Calculated properties

Q: What does r²SCAN give for an O atom (bonded to 2 In, 1 Ga and 1 Zn; to 1 In, 1 Ga and 1 Zn without the defect; 3.55 Å from the defect) at an O vacancy holding one H (charge +1; as H on metal; the missing O was bonded to 1 In and 3 Zn; nearest metals Zn at 1.9 Å, Zn at 2.0 Å, In at 2.0 Å, Zn at 2.8 Å and Zn at 3.3 Å) in amorphous InGaZnO₄ (a-InGaZnO₄) (remark: such values missed their lab check; a learned potential made the glass; includes a lasting rearrangement of the glass)?
A: The quadrupole coupling C_Q of ¹⁷O is -3.13 MHz and the field-gradient asymmetry η is 0.77.

Task: estimate the HSE06 ΔSCF on r2SCAN geometries result for a Zn atom (neighbours O at 1.84, 1.89 and 1.97 Å; nearest metal Zn at 2.80 Å; 2.35 Å from the defect) at an O vacancy (charge +2; the missing O was bonded to 2 In and 1 Zn; nearest metals In at 2.3 Å, Zn at 2.3 Å, In at 2.7 Å, Zn at 2.8 Å and Zn at 2.9 Å) in amorphous In-Zn mixed oxide with a molar In-to-Zn ratio of 1:3 (remark: not checked against measurements; a learned potential made the glass; without the cell's charged background, about 0.2 eV higher per unit of positive charge).
Answer: core-level Zn 2p binding-energy shift (relative to its element's mean in the defect-free film) 0.70 eV

Task: estimate the PBE0-D3(BJ)//ωB97X-D3(BJ) result for the EI fragmentation RuCl + e⁻ → Cl⁺ + Ru + 2e⁻ in the gas phase (remark: not checked against measurements; includes a large, rough spin-orbit shift; an atom's spin-orbit lowering may be too small).
Answer: thermochemical threshold energy at 0 K 16.67 eV

Task: estimate the B2GP-PLYP-D3(BJ)//ωB97X-D3(BJ) result for the gas-phase dissociative ionization e⁻ + CoH(chd) → Co(chd)⁺ + H + 2 e⁻ (chd: 1,3-cyclohexadiene) (remark: not checked against measurements; spin-contaminated).
Answer: thermochemical threshold energy at 0 K 8.25 eV

Q: What does r²SCAN give for an In atom (bonded to 5 O and 1 H; to 6 O without the defect; 2.20 Å from the defect) at an O vacancy holding one H (charge +1; as H on metal; the missing O was bonded to 3 In; nearest metals In at 2.1 Å, In at 2.3 Å, In at 3.1 Å, In at 3.7 Å and In at 3.9 Å) in amorphous In₂O₃ (a-In₂O₃) (remark: such values missed their lab check, which had only other elements; a learned potential made the glass; includes a lasting rearrangement of the glass; the sign means little, as η is near 1)?
A: The quadrupole coupling C_Q of ¹¹⁵In is -166 MHz and the field-gradient asymmetry η is 0.99.

Q: What does ωB97X-D3(BJ) give for the gas-phase ligand exchange Ni(CH2CHCH2)Cp + Al(CH3)2Cl → NiCpCl + Al(CH2CHCH2)(CH3)2 (remark: spin-contaminated)?
A: The transition-state entropy at 298 K and 1 bar (relative to the separated reactants, singlet path, step 1 of 2) is -193.1 J/(mol K) and the zero-point contribution to the transition-state enthalpy (relative to the separated reactants, singlet path, step 1 of 2) is 1.8 kJ/mol.

Task: estimate the B2GP-PLYP-D3(BJ)//ωB97X-D3(BJ) result for I atom elimination from SiFClBrI upon gas-phase electron capture to leave the SiFClBr⁻ anion (remark: not checked against measurements).
Answer: thermochemical threshold energy at 0 K 0.31 eV

Q: What does r2SCAN+rVV10 with HSE06 band edges give for a substitutional S impurity at the N site in hexagonal BN (remark: the host's gap may be too narrow; this method missed its lab check)?
A: The transition level above valence band (+1/0) is 3.89 eV, the transition level below conduction band (+1/0) is 1.62 eV, the transition level above valence band (0/-1) is 4.40 eV and the transition level below conduction band (0/-1) is 1.11 eV.
Experiment gives BN (cubic, F-43m) a defect level below the conduction band of 0.32 eV (single crystal, for S, donor, activation energy).

Task: estimate the r2SCAN-D4//PBE0-D3(BJ) result for the gas-phase reaction GeEt3 → GeEt2 + Et.
Answer: bond dissociation enthalpy at 298 K 188.2 kJ/mol

Task: estimate the harmonic transition-state theory on rev-vdW-DF2 result for the ligand-dissociation step Rh(cyclo[CCHCHCHCH])(CO)₂* ⟶ Rh(CO)₂* + cyclo[CCHCHCHCH]* at the Rh(111) surface (remark: this method missed its lab check on barriers; a ligand is bound by another atom than usual; the saddle has no imaginary mode on a rigid slab).
Answer: log10 of the forward rate constant in s⁻¹ (200 °C) 5.3, log10 of the forward rate constant in s⁻¹ (300 °C) 6.6 and log10 of the forward rate constant in s⁻¹ (400 °C) 7.5

Task: estimate the r2SCAN+rVV10 result for the reaction H* + H* → H2(g) (recombinative desorption) at two bonded surface atoms (Si-H and Si-H) on hydrogen-passivated silicon (110) surface (surface cell area 1.25 nm²) (remark: not checked against measurements).
Answer: reaction energy (to the separated products) 2.28 eV, reaction energy (to the adsorbed products, before desorption) 2.23 eV and desorption energy of the gaseous product 0.05 eV

Task: estimate the harmonic transition-state theory on RPBE//rev-vdW-DF2 result for the decomposition of adsorbed Mo(HI)NI to adsorbed MoNI and HI over the Mo/N-terminated (001) surface of β-Mo₂N (remark: no saddle, and the path may rise further; a reactant or product has no intact minimum).
Answer: log10 of the backward rate constant in s⁻¹ (300 °C, per site at unit coverages) 7.3